At the r2SCAN+rVV10 level, YPSe3S [P-1] (at 300 K) shows a lattice thermal conductivity (a) of 1.4 W/(m K), a lattice thermal conductivity (b) of 0.96 W/(m K) and a lattice thermal conductivity (c) of 0.47 W/(m K).